formula; symmetry; case; functional; remark; result
Cl1 F1 N2 Th2; P4/nmm; -; r2SCAN+rVV10; -; atomic volume 17.6 A^3/atom
Au1 Ga5; I4/mcm; wavelength: 633, thickness: 10; PBEsol; -; "CIELAB chroma 1; solar absorptivity of a planar surface 20 %; luminous transmittance in daylight (10 nm film) 10 %; spectral bandwidth of optical hyperbolicity 0.00 eV; reflectivity difference ΔR between polarisations at λ = 633 nm 12 points; mean absorption cross section per unit volume of a small sphere in water at wavelengths from 400 to 700 nm 6.0 μm² per μm³"
Li₅BCH₂; P6̄m2; -; r2SCAN; -; heat of formation -0.31 eV per atom
Ag1 Cs2 I5; Pm; -; r2SCAN+rVV10 with independent particles and HSE06's gap, where absorption reaches 1 per μm; by direct transitions alone, 0.11 eV above the indirect gap; photon energy at which the absorption coefficient reaches 1 μm⁻¹ 1.96 eV